First-principles data

formula; system; functional; remark; IE of occupied level 37, numbered from the top with degenerate levels merged [eV]; IE of occupied level 38, numbered from the top with degenerate levels merged [eV]
gaseous Mn(OH)(acac); name: (acetylacetonato)(hydroxo)manganese; G0W0@ωB97X-D3(BJ)//ωB97X-D3(BJ); not checked against measurements; 28.9; 31.7